DFT results

Task: estimate the RPBE//rev-vdW-DF2 result for the reaction Hf(CpH)(NH2)Cl* → Hf(NH2)Cl* + CpH* on Hf/N-terminated HfN(100) (remark: the barrier may be too low, as DFT didn't follow the whole path).
Answer: transition-state energy relative to the adsorbed reactant 1.65 eV

Q: What does optB88-vdW//rev-vdW-DF2 give for the reaction (CH3)2NNH2* → N(CH3)2* + NH2* on Mo(110) precovered with 2.3 (Cp) per nm² (surface cell area 1.75 nm²) (remark: the same calculation in rev-vdW-DF2 missed its lab check on clean surfaces' barriers)?
A: The transition-state energy relative to the adsorbed reactant is 0.19 eV.

Task: estimate the r²SCAN+rVV10//rev-vdW-DF2 result for the dissociation of adsorbed (CH3)2NNH2 into adsorbed CH3N(CH2)NH2 and H on Ir(111) at an EtCp precoverage of 1.9 nm⁻² (surface cell area 1.61 nm²) (remark: the same calculation in rev-vdW-DF2 missed its lab check on clean surfaces' barriers).
Answer: transition-state energy relative to the adsorbed reactant 0.69 eV

Task: estimate the RPBE//rev-vdW-DF2 result for the loss of one H atom from adsorbed CH2CHCH2O to the Ni(111) surface, leaving CH2CHCHO* and H*.
Answer: transition-state energy relative to the adsorbed reactant 0.48 eV

Task: estimate the r²SCAN+rVV10//rev-vdW-DF2 result for the surface step IrCl(CO)3(ads) → IrCl(CO)2(ads) + CO(ads) on Al/Ir-terminated IrAl(110) with a preadsorbed CH3CH(CH2)CH3 coverage of 2.0 nm⁻² (surface cell area 1.02 nm²) (remark: the same calculation in rev-vdW-DF2 missed its lab check on clean surfaces' barriers; a bond is so stretched that an adsorbate may be little more than its pieces; an adsorbed state may be short-lived; it may split as it lands; further bonds break past the saddle).
Answer: transition-state energy relative to the adsorbed reactant 0.53 eV

Q: What does RPBE//rev-vdW-DF2 give for the loss of one H atom from adsorbed Si2H6 to the Rh(111) surface, leaving SiH3SiH2* and H*, at a fluorine precoverage of 11.9 atoms per nm² (surface cell area 1.01 nm²) (remark: an adsorbed state may be short-lived; it may split as it lands; the saddle has no imaginary mode on a rigid slab; a reactant or product has no intact minimum; the reactant is unbound in this method, so this means little)?
A: The transition-state energy relative to the adsorbed reactant is 0.20 eV.

Task: estimate the rev-vdW-DF2 result for the elementary step HCHO(ad) → CH2(ad) + O(ad) on acac-modified Ru(0001) (ligand density 2.5 nm⁻²) (1.59 nm² cell, acac: acetylacetonate) (remark: this method missed its lab check on clean surfaces' barriers; the barrier may be too high, as the path starts above the reactants' lowest state).
Answer: transition-state energy relative to the adsorbed reactant 0.94 eV and activation energy of the reverse reaction from the separately adsorbed products 1.89 eV

Task: estimate the optB88-vdW//rev-vdW-DF2 result for the reaction (Cp)* → CHCHCHCHCH* on Al-terminated NiAl(100) (remark: the same calculation in rev-vdW-DF2 missed its lab check).
Answer: transition-state energy relative to the adsorbed reactant 1.55 eV